First-principles data

first transition state for Si–O bond cleavage in Si(OSiH3)F2-OSiH3 (SiO2 cluster model) by HF in water, 4 further explicit waters, etchant at 1 mol/L, associative path; at this point: Si-F forms; B3LYP-D4/C-PCM; r(Si–O_leaving): 1.612 angstrom; imaginary-mode frequency ν_i (magnitude): 156 cm-1; forming Si–F bond distance: 2.289 angstrom; angle between the forming bond and the leaving-group bond: 82 degrees
first intermediate in the aqueous cleavage of the Si-O bond of SiF3-OSiH3 (a cluster model of SiO2) by F⁻ with NH4⁺, 3 further explicit waters, etchant at 1 mol/L, its parts already together, associative path; at this point: adduct; B3LYP-D4/C-PCM; r(Si–O_leaving): 1.657 angstrom
second intermediate in the aqueous cleavage of the Si-O bond of Si(CH3)(OH)2-OSiH3 (a cluster model of a low-k organosilicate) by HF with acetic acid, 3 further explicit waters, etchant at 1 mol/L, its parts already together, associative path; at this point: adduct; B3LYP-D4/C-PCM; r(Si–O_leaving): 1.656 angstrom; Si–F distance to the incoming group: 1.693 angstrom; bond angle between the newly attached and departing groups: 95 degrees
the first transition state in the aqueous cleavage of the Si-O bond of Si(OH)3-OSiH3 (a cluster model of SiO2) by HF, 4 further explicit waters, etchant at 1 mol/L, associative path; at this point: Si-F forms; B3LYP-D4/C-PCM; r(Si–O_leaving): 1.648 angstrom; imaginary-mode frequency ν_i (magnitude): 158 cm-1; forming Si–F bond distance: 2.269 angstrom; angle between the forming bond and the leaving-group bond: 178 degrees